Simulation summary

Compound  Space group  System  Theory  Remark  Result  experiment
ordered Zr$_{0.5}$Ti$_{0.5}$O$_2$  No. 5  (100)-oriented surface, 9.7 Å thick layer  PBE  -  IP 7.57 eV  -
CrMoO6  Pm  -  LDA+U  doubtful: it relaxed to a cell whose proportions differ from the given one's by over 8%  volume per atom 13.5 Å3/atom  -
ordered In$_{0.8}$Ga$_{0.2}$P  No. 44  -  r2SCAN  -  calculated widest gap in the density of states around E$_F$ 1.150 eV; calculated highest occupied to lowest unoccupied eigenvalue gap 1.150 eV  In0.8Ga0.2P (alloy, F-43m): band gap 1.54 eV (single crystal, 300 K, direct, absorption)
ordered HfGe$_{0.5}$Si$_{0.5}$O$_4$  No. 82  neutral V$_{\mathrm{Hf}}$ defect (site 1 of 2), pure-element reservoirs, 24-atom supercell  PBE  -  defect formation enthalpy ΔH$_f$ 16.40 eV  -
ordered Si$_{0.5}$Sn$_{0.5}$  No. 156  Ge$_{\mathrm{Si}}$ defect (next to 4 Si), 1-in-12 replacement  LDA  -  DOS within ~0.4 eV of E$_F$ 0.160 states/eV per atom  -
ordered Sn$_{0.125}$Si$_{0.375}$Ge$_{0.5}$  No. 156  neutral V$_{\mathrm{Ge}}$ defect (site 4 of 4), pure-element reservoirs, 32-atom supercell  MACE-MPA-0 (machine-learned potential)  -  defect formation enthalpy ΔH$_f$ 2.63 eV  -
Hf$_2$ZrS$_5$Se  No. 156  I$_{\mathrm{Se}}$ defect, 1-in-4 replacement  r2SCAN+D3(BJ)  -  lattice constant a 3.657 Å; c 17.91 Å; ⟨d⟩ from the doped site to its 3 NNs 2.926 Å; atomic volume change ΔΩ/Ω$_0$ 0.893 %  -
ordered Ta$_{0.5}$Nb$_{0.5}$As$_{0.5}$P$_{0.5}$  No. 44  Sb$_{\mathrm{As}}$ defect, 1-in-9 replacement  PBE  -  lattice constant a 3.385 Å; b-axis lattice constant 3.453 Å; c 11.62 Å; ⟨d⟩ from the doped site to its 6 NNs 2.709 Å; atomic volume change ΔΩ/Ω$_0$ 1.207 %  -
TeSeO$_6$  No. 14  -  MACE-MPA-0+D3(BJ) (machine-learned potential)  -  bulk modulus B$_0$ 121 GPa  -
boron nitride  -  nanosheet  TPSS  -  IP 5.78 eV  -
ordered Zr$_{0.5}$Hf$_{0.5}$C  No. 166  (10-10)-oriented surface, 4.7 Å thick layer  r2SCAN  -  work function 3.92 eV  -
CoNiSi  F-43m  neutral Ni-on-Co antisite, 24-atom cell  PBE  -  DOS within ~0.4 eV of E$_F$ 1.206 states/eV per atom; spin polarization near E$_F$ -50.29 %; total spin magnetic moment of the cell 10.13 μ_B; maximum spin magnetic moment on a single atom 1.274 μ_B  -
CdI2-type stannic selenide  -  nanosheet, 4-layer-thick film  HSE03  -  calculated E$_g$^dir 1.339 eV  bulk SnSe2 (CdI2 type, P-3m1): smallest direct gap 1.97 eV (single crystal, 77 K, allowed direct transitions, optical absorption edge)
ordered Hg$_{0.5}$Zn$_{0.5}$Se$_{0.5}$Te$_{0.5}$  No. 160  In$_{\mathrm{Zn}}$ defect, 1-in-7 replacement  PBE  doubtful: the moment doesn't fit the electron count, so bands are partly filled on this k-mesh  total spin magnetic moment of the cell 0.562 μ_B; maximum spin magnetic moment on a single atom 0.104 μ_B  -
ordered Hg$_{0.25}$Zn$_{0.75}$S  No. 156  (11-20)-oriented surface, 3.9 Å thick layer  PBEsol  -  conduction band minimum below the vacuum level 3.65 eV  -
WNbO$_4$  No. 65  (010)-oriented surface, 14.1 Å thick layer  PBE  -  DOS within ~0.2 eV of E$_F$ 0.474 states/eV per atom  -
Ti$_2$Nb$_5$  No. 12  (110)-oriented surface, 13.5 Å thick layer  PET-OMAD-S (machine-learned potential)  -  E$_{surf}$ 2.12 J/m²  -
Al$_7$P$_2$As$_2$Sb$_3$  No. 8  Si$_{\mathrm{As}}$ defect (site 1 of 2), 1-in-6 replacement  PBEsol  -  substitution energy 1.79 eV  -
YSc$_4$GaN$_6$  No. 5  -  PBE  -  enthalpy of formation -1.47 eV per atom  -
beta-bismuth sesquioxide  -  (001)-oriented surface, 8.3 Å thick layer  r2SCAN+rVV10  doubtful: it includes the strain energy of another functional's geometry  E$_{surf}$ 0.87 J/m²  -
Al$_2$Cu  No. 164  Zn$_{\mathrm{Al}}$ defect, 1-in-18 replacement  optB88-vdW  -  DOS within ~0.4 eV of E$_F$ 0.267 states/eV per atom  -
AuGaAl  No. 216  -  PET-OMat-S (machine-learned potential)  -  enthalpy of formation -0.33 eV per atom  -
MnP-type PdGe  Pnma  (100) surface, 8.6 Å film  optB88-vdW  -  E$_{surf}$ 1.40 J/m²  -
Ga3Al2As2P3  Cm  -  PBE+D3(BJ)  -  volume per atom 21.5 Å3/atom  -
Al8P4Sb3As  R3m  -  PBEsol  -  calculated electronic band gap 0.49 eV  -
In4NPAs2  R3m  -  LDA  -  DOS within ~0.4 eV of E$_F$ 0.092 states/eV per atom  -
LaGaAl  -  (100)-oriented film, thickness t ≈ 13 Å (ordered-cell indices), In substitution at the outermost Al sites  PBE  -  work function 3.29 eV  -
YCoGa5  P4/mmm  neutral Ga-on-Y antisite, 28-atom cell  LDA  -  DOS within ~0.4 eV of E$_F$ 0.401 states/eV per atom  -
NbMoSe4  Cm  sheet, 1 layer  rev-vdW-DF2  -  work function 5.70 eV  -
PtCdPb  -  (110)-oriented film, ≈9 Å thick, Cd → Hg substitution at the outermost Cd sites  revPBE  -  work function 4.18 eV  -
TiNbGe$_2$  No. 65  Ta$_{\mathrm{Ti}}$ defect, 12.5% Ta substitution  PBEsol  -  DOS within ~0.4 eV of E$_F$ 0.559 states/eV per atom  -
ScIn2AlN4  -  (010) film, about 8 Å thick (on the ordered crystal's own axes)  PBEsol  -  conduction band minimum below the vacuum level 3.72 eV  -